BaPtTeO<sub>6</sub> in P312, (0001) facet, half a plane of Ba termination above 3 O / DFT-r2SCAN / offset of occupied surface levels above the VB edge: 0.12 eV / half the trace of the surface stress tensor (tensile positive): -0.5 N/m
WTeO<sub>6</sub> in R-3, (01-12) facet, half a plane of O termination above 2 O and WTe / DFT-r2SCAN / offset of occupied surface levels above the VB edge: 0.14 eV / E<sub>CBM</sub> − E<sub>SS</sub> (lowest unoccupied surface state): 0.56 eV / half the trace of the surface stress tensor (tensile positive): 1.0 N/m
Rb<sub>2</sub>SnCl<sub>6</sub> (rubidium hexachlorostannate) in Fm-3m, (110) facet, 2 Cl termination above Rb<sub>2</sub>SnCl<sub>2</sub> / r²SCAN+rVV10 / offset of occupied surface levels above the VB edge: 0.14 eV / half the trace of the surface stress tensor (tensile positive): 0.0 N/m
BaCa<sub>2</sub>V<sub>2</sub>O<sub>8</sub> in R-3, (01-15) facet, O termination above O and O / DFT-r2SCAN / offset of occupied surface levels above the VB edge: 0.40 eV / half the trace of the surface stress tensor (tensile positive): 0.6 N/m